Formula & Space group & Case & Theory & Remark & Result \\
\hline
low-density a-InGaZnO$_4$ (ρ = 5.53 g/cm³) & - & random atom, defect-free & HSE06 ΔSCF on r²SCAN geometries & not checked against measurements; a learned potential made the glass & ΔE$_B$(Ga 2p) relative to the Ga average in the defect-free film (mean of 16 sites) 0.01 eV; Ga 2p binding energy minus its mean over Ga atoms in the defect-free film, lowest of 16 sites -0.73 eV; maximum ΔE$_B$(Ga 2p) over 16 sites, referenced to the mean for Ga in the defect-free film 0.50 eV; 1σ spread of the Ga 2p core-level binding-energy shift over 16 sites 0.31 eV; mean shift in Ga 2p core-electron binding energy (ΔCEBE) across the 13 sites whose first coordination shell is 4 O, measured from the Ga average in the defect-free film 0.00 eV; mean shift in Ga 2p core-electron binding energy (ΔCEBE) across the 3 sites whose first coordination shell is 5 O, measured from the Ga average in the defect-free film 0.02 eV \\
β-Ga2O3 & C2/m & interstitial Ga, charge +3, on the Ga site with 6 O at 1.94 to 2.08 Å, atom: Ga with 4 O at 1.78 to 1.99 Å, part of the defect & PBEsol ΔSCF on r²SCAN geometries & such values missed their lab check, which had only other elements & Ga 2p core-level binding energy shift relative to the average over Ga sites in the perfect crystal 1.88 eV \\